Computed values

crystal & symmetry & system & theory & result \\
\hline
Nb$_{4}$Ta & I4/m, tetragonal & (001) face, 8.2 Å film & PBEsol & DOS near E$_{F}$ (about ±0.2 eV) 0.983 states/eV per atom \\
Al$_{3}$Rh$_{2}$Mn & P4/mmm, tetragonal & (101) face, 11.2 Å film & PBEsol & DOS near E$_{F}$ (about ±0.2 eV) 0.528 states/eV per atom; spin polarisation near the Fermi level -41.78 %; largest atomic spin magnetic moment 2.780 μB \\
MnPd4Al5 & P4/mmm & (110) surface, 6.4 Å film & HSE06 & DOS near E$_{F}$ (about ±0.2 eV) 0.347 states/eV per atom; spin polarisation near the Fermi level -2.94 %; largest atomic spin magnetic moment 4.249 μB \\
CoTeBr & Pmmn & sheet, 1 layer & rVV10 & DOS near E$_{F}$ (about ±0.2 eV) 0.413 states/eV per atom; spin polarisation near the Fermi level -3.51 %; largest atomic spin magnetic moment 0.167 μB \\
In$_{2}$Se & Cmcm, orthorhombic & (001) face, 9.0 Å film & HSE06 & DOS near E$_{F}$ (about ±0.2 eV) 0.306 states/eV per atom \\
SnNi$_{2}$Sb & P-6m2, hexagonal & (11-20) face, 9.8 Å film & HSE06 & DOS near E$_{F}$ (about ±0.2 eV) 0.454 states/eV per atom \\
Cu$_{2}$Nb & I4/mmm, tetragonal & - & HSE06 & DOS near E$_{F}$ (about ±0.2 eV) 0.649 states/eV per atom; avg. Fermi velocity v$_{F}$ 6.283 10⁵ m/s \\
Sc4Ge2O & I4/mmm & (100) surface, 4.1 Å film & PBEsol & DOS near E$_{F}$ (about ±0.2 eV) 1.533 states/eV per atom \\
AuPd$_{5}$ & Cmmm, orthorhombic & (100) face, 7.8 Å film & r2SCAN+SOC & DOS near E$_{F}$ (about ±0.2 eV) 1.683 states/eV per atom \\
AuCu5 & Cmmm & - & rMS-RPBEl & DOS near E$_{F}$ (about ±0.2 eV) 0.296 states/eV per atom \\
Zr2AuAg & P4mm & (110) surface, 7.4 Å film & optB88-vdW & DOS near E$_{F}$ (about ±0.2 eV) 0.954 states/eV per atom \\
CuIr & - & (110) surface slab, about 8 Å thick ({110} on the underlying tetragonal axes), with Ni for the outermost Cu & PBEsol & DOS near E$_{F}$ (about ±0.2 eV) 1.619 states/eV per atom; spin polarisation near the Fermi level -3.57 %; largest atomic spin magnetic moment 0.176 μB \\
Ir$_{4}$In$_{2}$CaGe$_{4}$ & - & (001) surface slab, about 13 Å thick (on the ordered crystal's own axes) & PBEsol & DOS near E$_{F}$ (about ±0.2 eV) 0.427 states/eV per atom \\
Pd$_{8}$PtAs$_{2}$ & C2/m, monoclinic & (110) face, 7.7 Å film & HSE06 & DOS near E$_{F}$ (about ±0.2 eV) 0.375 states/eV per atom \\
CuPt$_{5}$ & C2/m, monoclinic & (110) face, 10.7 Å film & HSE06 & DOS near E$_{F}$ (about ±0.2 eV) 0.681 states/eV per atom \\
AlAg$_{2}$Y & Fm-3m, cubic & (110) face, 4.8 Å film & PBEsol & DOS near E$_{F}$ (about ±0.2 eV) 0.514 states/eV per atom \\